{"formula": "threefold-coordinated C with one dangling bond and three C neighbours, near the SiO2/diamond(111) interface", "case": "0.9 Å into the diamond from interface 2", "xc": "HSE06 hybrid DFT", "remark": "one site in one model; shallow levels aren't counted", "stable charge with the Fermi level at the VBM of diamond [e]": 0.00, "stable charge with the Fermi level at the CBM of diamond [e]": -1}